First-principles data

Q: What does harmonic transition-state theory on r²SCAN+rVV10//rev-vdW-DF2 give for CH₂OH(ads) → HCHO(ads) + H(ads) on the Co(0001) surface (remark: the same calculation in rev-vdW-DF2 missed its lab check on barriers)?
A: The log10 of the forward rate constant in s⁻¹ (200 °C) is 6.4, the log10 of the forward rate constant in s⁻¹ (300 °C) is 7.6, the log10 of the forward rate constant in s⁻¹ (400 °C) is 8.4 and the log10 of the backward rate constant in s⁻¹ (300 °C, per site at unit coverages) is 2.2.